Simulation summary

Q: What does r2SCAN+rVV10 give for Ge3S2SeTe3 in R3 (on the lattice of Hf3S2SeTe3)?
A: The lowest optical phonon at the zone centre (negative if imaginary) is -179.8 cm⁻¹.

Q: What does DFT (r2SCAN) give for Y$_{2}$S$_{2}$Te in Immm, #71?
A: The lowest optical phonon at the zone centre (negative if imaginary) is 40.58 cm⁻¹.

Q: What does DFT (PBEsol) give for Rb$_{2}$Ga$_{2}$SiGe in P$\bar{6}$m2, #187 ((0001)-plane biaxial strain: +3%)?
A: The lowest optical phonon at the zone centre (negative if imaginary) is 41.94 cm⁻¹.

Task: estimate the PET-OMat-S (machine-learned potential) result for Zr2Ir3In2 in R-3m.
Answer: lowest optical phonon at the zone centre (negative if imaginary) 68.87 cm⁻¹